First-principles data

Crystal, Symmetry, Case, Functional, Remark, Defect formation enthalpy ΔHf [eV]
Hg3Zn5S4Te4, Pm, "neutral Hg interstitial, 32-atom cell, from the pure elements", HSE06 hybrid DFT, doubtful: it includes the strain energy of another functional's geometry, 2.47
rhombohedral HgCd7S7Se, "R3m, #160", "neutral Se antisite on the S site (Se(S)) (site 3 of 7), 48-atom cell, from the pure elements", TM, doubtful: it includes the strain energy of another functional's geometry, 0.17
rhombohedral Al2Ga3In3As8, "R3m, #160", "neutral Al antisite on the In site (Al(In)) (site 1 of 3), 64-atom cell, from the pure elements", HSE06 hybrid DFT, doubtful: it includes the strain energy of another functional's geometry, -0.67
CoNi3Si8, Fmmm, "neutral Si-on-Ni antisite (site 1 of 2), 24-atom cell, from the pure elements", r2SCAN meta-GGA, -, 3.94